Calculated properties

According to phonons alone in r²SCAN, at 300 K, rhombohedral Zr$_3$Ta$_2$C$_5$ in R$\bar{3}$m has a r2SCAN electron mean free path at room temperature of 6.2 nm. At the phonons alone in r²SCAN, at 300 K level, hexagonal TmPdZn in P$\bar{6}$2m shows a r2SCAN electron mean free path at room temperature of 3.4 nm. According to phonons alone in r²SCAN, at 300 K, orthorhombic NaAuIn$_2$ in Cmcm has a r2SCAN electron mean free path at room temperature of 10.6 nm. According to phonons alone in r²SCAN, at 300 K, orthorhombic Sc$_3$Ga$_3$Al in Cmcm has a r2SCAN electron mean free path at room temperature of 4.5 nm. According to phonons alone in r²SCAN, at 300 K, B2 ScRu in Pm-3m has a r2SCAN electron mean free path at room temperature of 11.2 nm. At the phonons alone in r²SCAN, at 300 K level, tetragonal LiAg$_3$ in I4/mmm shows a r2SCAN electron mean free path at room temperature of 27.3 nm. At the phonons alone in r²SCAN, at 300 K level, rhombohedral LiCa$_2$Al$_3$ in R$\bar{3}$m shows a r2SCAN electron mean free path at room temperature of 6.6 nm. At the phonons alone in r²SCAN, at 300 K level, orthorhombic BaAg$_3$Al$_5$ in Cmcm shows a r2SCAN electron mean free path at room temperature of 6.9 nm. At the phonons alone in r²SCAN, at 300 K level, monoclinic Ca$_2$Pd$_2$Sn in C2/c shows a r2SCAN electron mean free path at room temperature of 5.0 nm. According to phonons alone in r²SCAN, at 300 K, hexagonal Ti$_{10}$Si$_3$As$_3$ in P$\bar{6}$2m has a r2SCAN electron mean free path at room temperature of 3.0 nm. At the phonons alone in r²SCAN, at 300 K level, hexagonal Zr$_5$Pb$_3$Si in P6$_3$/mcm shows a r2SCAN electron mean free path at room temperature of 3.9 nm. According to phonons alone in r²SCAN, at 300 K, orthorhombic Sm$_2$Pd$_3$Si$_5$ in Ibam has a r2SCAN electron mean free path at room temperature of 9.4 nm.